We ran DFT-PBE on In2PtBi2 (C2/c) and found that its length of lattice vector a is 12.06 Å, its b is 6.565 Å, its unit cell dimension c is 6.673 Å, its density ρ is 10.60 g/cm3, its mean distance to the closest neighbouring atom is 2.865 Å and its lattice parameter β (conventional cell) is 90.85 °.
We ran DFT-PBEsol on cubic perovskite strontium lithium hydride and found that its density ρ is 3.033 g/cm3, its mean distance to the closest neighbouring atom is 2.039 Å, its length of lattice vector a is 3.766 Å and its average Sr-site bond length (12 nearest neighbors) is 2.663 Å. As measured, LiSrH3 (Pm-3m) has a density of 2.877 g/cm³ (perovskite, X-ray powder diffraction) and a = 3.833 Å (inverse cubic perovskite, 298 K, XRD).